Calculated properties

formula  system  functional  theoretical density [g/cc]  effective polar phonon frequency ω_eff [cm-1]
monoclinic (P21/c) Hf0.75Zr0.25O2 with Ge on 6.25% of the cation sites  stress-free, one quasi-random Hf23Zr7Ge2O64 cell  r²SCAN+rVV10  8.944  343